Calculated properties

Formula; Space group; System; Functional; Remark; Result
C; Fd-3m; O on C's site next to Sn on C's site, charge -2, C1 but nearly Cs symmetry, local vibrational mode: the only one found about its light atoms, mainly a stretch of C-O; PBEsol at r2SCAN's lattice; -; wave number within the harmonic approximation 1614 1/cm
alpha-Al2O3; R-3c; Pt on Al's site, net spin 2 μB at charge -1 and 1 μB at charge -2; r²SCAN; "one charge is never the lowest (negative U); this method missed its lab check"; "(−1/−2) thermodynamic transition level above the valence band edge 5.35 eV; (−1/−2) thermodynamic transition level below the conduction band edge 1.80 eV"